DFT-PBEsol run on Zr-doped t-HfO2 (P42/nmc) at 75% of cation sites, with dopants filling successive neighbouring cation planes perpendicular to the polar-phase b axis, unstrained Zr24Hf8O64 supercell (remark: the same calculation in r2SCAN+rVV10 missed its lab check) finished: one third of the trace of the static dielectric tensor at fixed strain = 57.0, ε_min^S (static, smallest principal value) = 19.2, middle eigenvalue of the static dielectric tensor at fixed strain = 74.4, greatest principal value of the static relative permittivity tensor at zero strain change = 77.4
RPBE + a Boltzmann size-effect model run on 4H hexagonal elemental silver, Fuchs–Sondheimer p = 0, no grain-boundary scattering, averaged over orientations finished: ρ_film (5 nm, 295 K) = 9.66 μΩ cm, ρ_film (10 nm, 295 K) = 6.34 μΩ cm, ρ_film (20 nm, 295 K) = 4.45 μΩ cm, ρ_film (50 nm, 295 K) = 3.18 μΩ cm
r2SCAN+rVV10 run on H2S adsorbed on zinc-blende ZnS(110), with one H2S for each top Zn, a third of them split into SH and H, coverage 0.82 per nm², intact finished: deformation energy of the surface = 0.02 eV, adsorbate deformation energy = 0.00 eV, interaction energy (E_int) of the distorted fragments, adsorbate and surface = -0.33 eV, nonlocal dispersion component of E_ads = -0.13 eV, change in vibrational zero-point energy (ZPE) due to adsorption = 0.04 eV, highest harmonic wavenumber of the adsorbate = 2670 cm^-1
r2SCAN + Boltzmann transport with a constant mean free path run on CsCl-type ScIr, after r2SCAN structural relaxation (remark: this method missed its lab check; the bands' parts of the mean Hall coefficient nearly cancel, so unequal scattering could change even its sign) finished: weak-field ordinary Hall coefficient at 295 K = 1.67 ×10⁻¹⁰ m³/C
harmonic transition-state theory on rev-vdW-DF2 run on the reaction CH2C(O)CHC(CH)O* + O* → CH2C(O)CHC(C)O* + OH* on Co(0001) (remark: this method missed its lab check on barriers) finished: lg(k_f/s⁻¹) at 200 °C, site-normalised, unit coverages = -1.2, lg(k_f/s⁻¹) at 300 °C, site-normalised, unit coverages = 1.3, lg(k_f/s⁻¹) at 400 °C, site-normalised, unit coverages = 3.1, base-10 logarithm of the per-site reverse rate constant in s⁻¹ at 300 °C and unit coverages = 4.5
PBE0-D3(BJ)//ωB97X-D3(BJ) run on gas-phase electron-impact dissociative ionization SnCl3(OH) + e⁻ → Cl⁺ + SnCl2(OH) + 2e⁻ (remark: not checked against measurements) finished: thermochemical threshold E_th(0 K) = 16.50 eV
ωB97M-V//ωB97X-D3(BJ) run on the gas-phase dissociation PtOBr⁺ → PtBr⁺ + O (remark: not checked against measurements; unsure, as CCSD(T) disagrees) finished: energy of dissociation at 0 K = 2.65 eV
rev-vdW-DF2//r2SCAN+rVV10 run on F/TiN(111) (1 ML, adsorbed at the next-layer N sites), reaction Ru(tmm)(CO)3 → Ru(tmm)(CO)2* + CO (Ru(tmm)(CO)3 = tricarbonyl(trimethylenemethane)ruthenium), 0.93 nm² of surface per supercell (remark: r2SCAN+rVV10 missed its lab check on barriers; a higher saddle may lie on the way) finished: surface reaction barrier starting from the adsorbed state = 1.89 eV, ΔE‡ relative to the separated reactants = 1.59 eV